Computed values

| Crystal | Symmetry | Case | Theory | Average volume per atom [A^3/atom] |
|---|---|---|---|---|
| trigonal GeSi2 | P3m1 | under biaxial strain of -1.6% in the (11-20) plane | GGA-PBEsol | 20.3 |
| cubic K2AgMnF6 | Fm-3m | - | MACE-MPA-0 (machine-learned potential) | 16.5 |